Simulation summary

We ran rev-vdW-DF2//r2SCAN+rVV10 on the reaction O-H* + Zr(NMe2)4 → O-Zr(NMe2)3* + HNMe2 (first ligand exchange) on hydroxylated α-Al2O3(0001) surface (15.3 bridging OH nm⁻²) (1.37 nm² simulation cell) (remark: not checked against measurements; includes a rearrangement after desorption) and found that its desorption energy of the gas-phase product is -0.25 eV.

We ran HSE06 on a C–N defect pair (C_i–N_C) in cubic C (Fd-3m, No. 227) (energetically preferred configuration in each charge state) and found that its ΔE_form at ε_vol = -1.5% (hydrostatic), q = -1, EF at VBM is 440 meV, its ΔE_form at ε_vol = +1.5% (hydrostatic), q = -1, EF at VBM is -429 meV, its strain-induced change in formation energy of the defect in charge state -1 with the Fermi level at the valence band maximum, most favourable orientation, (001) biaxial strain of -2% is -7 meV, its strain-induced change in formation energy of the defect in charge state -1 with the Fermi level at the valence band maximum, most favourable orientation, (001) biaxial strain of +2% is -1674 meV, its ΔE_form (-1% strain, uniaxial stress ∥ [110], q = -1, EF at VBM, most stable orientation) is -44 meV and its ΔE_form (+1% strain, uniaxial stress ∥ [110], q = -1, EF at VBM, most stable orientation) is -424 meV.

We ran r2SCAN+rVV10 on a freestanding (101)-oriented Hf0.5Zr0.5O2 thin film 8 cation layers thick, cut from the ferroelectric orthorhombic Pca2_1 phase (polar axis along c, alternating Hf and Zr planes, 1 OH⁻ adsorbed on the positive surface and 1 H⁺ on the negative surface per 37 Å² cell) (remark: not checked against measurements) and found that its average nearest-neighbour bond length in cation plane 1 starting from the polarisation's positive face is 2.075 Å, its average nearest-neighbour bond length in cation plane 2 starting from the polarisation's positive face is 2.169 Å, its average nearest-neighbour bond length in cation plane 3 starting from the polarisation's positive face is 2.152 Å, its average nearest-neighbour bond length in cation plane 4 starting from the polarisation's positive face is 2.142 Å, its average nearest-neighbour bond length in cation plane 5 starting from the polarisation's positive face is 2.141 Å and its average nearest-neighbour bond length in cation plane 6 starting from the polarisation's positive face is 2.139 Å.

We ran binary-encounter-Bethe (BEB) theory on Hartree-Fock orbitals with an ωB97M-V threshold on gaseous CH2tBu (name: neopentyl radical) (remark: not checked against measurements) and found that its total electron-impact ionization cross section Q_ion(10 eV) is 0.203 Å², its total electron-impact ionization cross section Q_ion(12 eV) is 0.403 Å², its total electron-impact ionization cross section Q_ion(15 eV) is 1.33 Å², its total electron-impact ionization cross section Q_ion(20 eV) is 4.21 Å², its total electron-impact ionization cross section Q_ion(30 eV) is 8.67 Å² and its total electron-impact ionization cross section Q_ion(50 eV) is 12.5 Å².